Task: estimate the transition-state theory on r2SCAN+rVV10 result for a single Mo adatom at a B step (with a triangular microfacet) of Os(0001) (remark: this method missed its lab check on barriers).
Answer: on-terrace surface-diffusion hopping rate per path at 25 °C 11 s⁻¹, on-terrace surface-diffusion hopping rate per path at 100 °C 2200 s⁻¹, on-terrace surface-diffusion hopping rate per path at 250 °C 930000 s⁻¹ and on-terrace surface-diffusion hopping rate per path at 400 °C 2.7e+07 s⁻¹

Task: estimate the LAK on r2SCAN geometries result for an O atom (bonded to 1 In and 2 Ga; 4.00 Å from the defect) at interstitial H (charge -1; as a hydroxyl; nearest metals Ga at 2.4 Å, In at 2.5 Å, In at 2.7 Å, In at 2.9 Å and In at 3.0 Å) in amorphous In-Ga oxide (In:Ga = 2:1) (remark: such values missed their lab check; a learned potential made the glass; the structure isn't a minimum in HSE06; it may ionize in a larger cell; metals trap two of the electrons, and in HSE06 such forms are almost never as stable as charge +1).
Answer: C_Q(¹⁷O) 3.51 MHz